First-principles data

Formula & Space group & Case & Functional & Result \\
\hline
HNiO$_2$ & Cmcm, No. 63 & on the lattice of HFeO2 & LDA & avg. NN distance r$_{NN}$ 1.539 angstrom; ⟨d$_{NN}$⟩ (Ni site, 6-fold coordination) 1.888 angstrom \\
YGe2GaSe5 & P3m1 & on the lattice of ScGe2GaSe5 & rVV10 & avg. NN distance r$_{NN}$ 2.726 angstrom; ⟨d$_{NN}$⟩ (Y site, 6-fold coordination) 2.849 angstrom \\